First-principles data

compound, symmetry, system, method, remark, result
HfZrSn2O8, Immm, -, DFT-PBEsol, -, bulk elastic modulus 203 GPa
purple plague (AuAl2), Fm-3m, -, DFT-PBEsol, -, electronic density of states near the Fermi level (within about 0.2 eV) 0.305 states/eV per atom; average Fermi velocity 10.91 10⁵ m/s
intermetallic BaLa2Cd, "P4mm, No. 99", -, DFT-HSE06, -, softest optical mode frequency at q = 0 (negative if unstable) 52.12 1/cm
intermetallic ScLaPt2Al2, "P-3m1, No. 164", -, DFT-r2SCAN, -, electronic density of states near the Fermi level (within about 0.2 eV) 0.694 states/eV per atom
ordered Ga0.2Al0.8N, "Imm2, No. 44", +0.5% uniaxial deformation along [100], PET-OMAD-S (machine-learned potential), -, strain energy Es 0.217 meV per atom; applied uniaxial stress (σ > 0 for tension) 1.367 GPa
strontium copper oxide (SrCu2O2), "I41/amd, No. 141", -2% uniaxial deformation along [001], DFT-r2SCAN, -, volume per atom 15 Å^3/atom
As3Bi2GaIn4, "R3m, No. 160", -, vdW-DF2, without LO-TO splitting, highest phonon wavenumber at q = 0 (without LO–TO splitting) 193 1/cm
calcium tin selenide (CaSn3Se4), "Cmmm, No. 65", -, PBEsol+SOC, doubtful: it includes the strain energy of another functional's geometry, formation energy per atom -0.8 eV atom⁻¹
beryllium magnesium oxide (BeMg2O3), "Imm2, No. 44", -, MACE-MPA-0 (machine-learned potential), -, formation energy per atom -2.7 eV atom⁻¹
CdZn2O3, P31m, -, DFT (LDA), doubtful: it includes the strain energy of another functional's geometry, formation energy per atom -1.5 eV atom⁻¹
ClF2La, "R-3m, No. 166", -, HSE06+D3, without LO-TO splitting, highest phonon wavenumber at q = 0 (without LO–TO splitting) 381 1/cm
wurtzite silicon carbide, -, +1.5% isotropic strain within the (11-20) plane, PET-OMAD-S (machine-learned potential), -, strain energy Es 7.517 meV per atom; half-trace of the in-plane stress tensor (compression negative) 7.600 GPa
Al3GaO4, P1, "+2.4% uniaxial strain along [001], other dimensions held", HSE12, -, theoretical Eg^dir 3.864 eV
calcium iridium gallium silicide (CaIrGaSi), "R3m, No. 160", at the lattice parameters of CaIrGaAl, DFT-PBEsol, -, "phonon-limited in-plane resistivity ρab at room temperature 20.99 uOhm cm; ρc (phonon-limited, 300 K) 49.32 uOhm cm; λe-ph 0.582; average distance an electron travels between collisions at room temperature 5.598 nm"
CaCu2PSi, "I4mm, No. 107", -, PET-OMat-S (machine-learned potential), -, GH 57.11 GPa; VRH Young's modulus 142.0 GPa; second-order elastic constant C11 163.6 GPa; second-order elastic constant C12 36.72 GPa; second-order elastic constant C13 62.92 GPa; second-order elastic constant C33 181.7 GPa
intermetallic RbBaBi, "P63/mmc, No. 194", -, DFT-HSE06, -, mass density 5.607 g/cm3; mean nearest-neighbour distance 3.666 Å; unit-cell edge length a 6.213 Å; c-axis length 7.651 Å; average distance from the Bi site to its 11 nearest neighbors 3.891 Å
cesium tin lead antimonide (Cs4SnPb3Sb4), "P3m1, No. 156", -, PET-MAD-S 1.6 (machine-learned potential), -, GH 11.04 GPa; VRH Young's modulus 28.00 GPa; second-order elastic constant C11 40.11 GPa; second-order elastic constant C12 10.79 GPa; second-order elastic constant C13 14.51 GPa; second-order elastic constant C33 24.46 GPa
Rb3AuI2, Immm, -, DFT-PBEsol, -, effective mass of electrons 0.70 m_e
BaINaO6Sr, "R3, No. 146", -, DFT-PBEsol, -, mass density 4.411 g/cm3; mean nearest-neighbour distance 2.093 Å; unit-cell edge length a 5.955 Å; c-axis length 17.32 Å; average distance from the Na site to its 9 nearest neighbors 2.855 Å
intermetallic Ca3ZnSn2, "P4/mmm, No. 123", -, DFT-r2SCAN, -, mass density 4.360 g/cm3; mean nearest-neighbour distance 3.240 Å; unit-cell edge length a 3.683 Å; c-axis length 11.88 Å; average distance from the Zn site to its 8 nearest neighbors 3.170 Å
BiMoSb, "I4/mmm, No. 139", +0.5% isotropic strain within the (001) plane, rVV10, -, volume per atom 27 Å^3/atom
gold cadmium iodide (AuCdI3), "C2/m, No. 12", -, SevenNet-0+D3(BJ) (machine-learned potential), doubtful: it relaxed to a cell whose proportions differ from the given one's by over 8%; without LO-TO splitting, highest phonon wavenumber at q = 0 (without LO–TO splitting) 140 1/cm
intermetallic Cu3Ni3Sn2, "Fmmm, No. 69", +1.5% isotropic strain within the (100) plane, DFT-HSE06, -, electronic density of states near the Fermi level (within about 0.2 eV) 0.370 states/eV per atom; half-trace of the in-plane stress tensor (compression negative) 0.192 GPa
PbScO2F, P21/m, -, DFT-r2SCAN, -, GH 25.16 GPa; VRH Young's modulus 64.46 GPa; polycrystalline Poisson's ratio ν (Hill average) 0.281; isotropic aggregate VP 3.571 km s⁻¹; isotropic aggregate VS 1.971 km s⁻¹